Calculated properties

* hexagonal intermetallic Sc$_2$WFe$_3$ (P6$_3$/mmc): r2SCAN C$_{abs}$/V of a small sphere in water (400–700 nm) 14 μm²/μm³, C$_{abs}$/V of a small sphere in water (700–1350 nm) 4.7 μm²/μm³
* triclinic K$_2$LiV$_5$O$_{14}$·5H$_2$O (P-1): HSE06 calculated E$_g$^dir 3.73 eV, calculated E$_{gap}$ with SO coupling 3.72 eV
* Sb5O7I (P21/c): r²SCAN+rVV10 m$_e$* at 29° from the (100) plane normal 0.87 m0, electron effective mass m$_e$* at 10° to [10−1] 1.3 m0, electron m* (∥ b) 5.6 m0
* monoclinic intermetallic Y$_2$Rh$_2$In (C2/c): r2SCAN bulk modulus B$_0$ 102 GPa